AM05 run on orthorhombic AlCu14Au (Amm2, No. 38), neutral Au_Cu center (site 2 of 7), cell size N_atoms = 48 finished: density of states within about 0.4 eV of the Fermi level = 0.301 states/eV per atom
r²SCAN+rVV10 run on shandite-type Pb2Pd3Se2, neutral Vac_Se center, cell size N_atoms = 28 finished: density of states within about 0.4 eV of the Fermi level = 0.351 states/eV per atom
r²SCAN+SOC run on Ta3Nb2N5 (P-6m2), neutral Ta-on-Nb antisite, 40-atom cell finished: density of states within about 0.4 eV of the Fermi level = 0.063 states/eV per atom
hybrid DFT (HSE06) run on orthorhombic PdHf2Si2 (Immm, No. 71), Al_Si center, on 1 of 16 sublattice sites finished: density of states within about 0.4 eV of the Fermi level = 0.417 states/eV per atom